* Mg4 Zr5 (space group I4/mmm), v_Zr (q = 0) (next to 6 Mg and 6 Zr), Zr-rich case, periodic cell with 27 atoms: GGA-PBEsol E_form 1.75 eV
* Fe1 Pd6 Zn5 (space group C2/m), v_Zn (q = 0) (next to 8 Pd and 4 Zn), 24-atom cell, chemical potentials of the pure elements: GGA-PBEsol E_form 1.75 eV
* Hf1 Nb1 O6 Pb2 (space group I4mm), v_O (q = 0) (site 3 of 3), 30-atom cell, chemical potentials of the pure elements: MACE-MPA-0 (machine-learned potential) E_form 5.20 eV
* Ge2 S1 Sn1 Te2 (space group P3m1), v_Sn (q = 0), 24-atom cell, chemical potentials of the pure elements: r²SCAN E_form 0.72 eV
* Al6 As7 Ga1 (space group I4̄m2), v_As (q = 0) (site 2 of 4), 28-atom cell, chemical potentials of the pure elements: r²SCAN+rVV10 (remark: doubtful: it includes the strain energy of another functional's geometry) E_form 4.30 eV
* Mg2 N1 Sn1 Y1 (space group P4/mmm), Mgᵢ (q = 0), 30-atom cell, chemical potentials of the pure elements: r²SCAN E_form 3.46 eV
* Ga9 Mg2 Zn1 (space group P4/mmm), Hᵢ (q = 0), 24-atom cell, chemical potentials of the pure elements: r²SCAN+SOC (remark: doubtful: it includes the strain energy of another functional's geometry) E_form 0.65 eV
* N1 Pu1 Te1 (space group P4/nmm), v_Te (q = 0), 24-atom cell, chemical potentials of the pure elements: r²SCAN+D3(BJ) E_form 0.68 eV
* MgTa3Fe8 (space group P3m1), neutral Mg-on-Ta antisite (next to 12 Fe, 1 Mg and 3 Ta), 36-atom cell, from the pure elements: r²SCAN (remark: doubtful: it includes the strain energy of another functional's geometry) E_form 0.41 eV
* Pb2 S2 Sn1 Te1 (space group P3m1), Te_Pb (q = 0) (site 2 of 4), 36-atom cell, chemical potentials of the pure elements: GGA-PBEsol E_form 1.57 eV
* Al1 Co5 Nb1 Ti1 (space group P4/mmm), v_Al (q = 0), 32-atom cell, chemical potentials of the pure elements: r²SCAN E_form 2.74 eV
* Bi1 Sb1 Te1 (space group Pnma), v_Bi (q = 0), 24-atom cell, chemical potentials of the pure elements: SCAN (remark: doubtful: it includes the strain energy of another functional's geometry) E_form 1.17 eV
* B1 Ga1 P1 Sb1 (space group P3m1), Sb_B (q = 0), 36-atom cell, chemical potentials of the pure elements: HSE (remark: doubtful: it includes the strain energy of another functional's geometry) E_form 3.11 eV
* ordered In₀.₁Al₀.₉Sb (space group P1), v_Sb (q = 0) (site 3 of 10), 40-atom cell, chemical potentials of the pure elements: LDA (remark: doubtful: it includes the strain energy of another functional's geometry) E_form 3.56 eV
* Mo1 Ni3 (space group Pm3̄n), v_Ni (q = 0), Ni-rich case, periodic cell with 32 atoms: rev-vdW-DF2 (remark: doubtful: it includes the strain energy of another functional's geometry) E_form 1.46 eV
* Co1 Mo6 Ti1 (space group C2/m), Ti_Mo (q = 0) (next to 3 Co, 10 Mo and 1 Ti), 24-atom cell, chemical potentials of the pure elements: PET-OMat-S (machine-learned potential) E_form -0.75 eV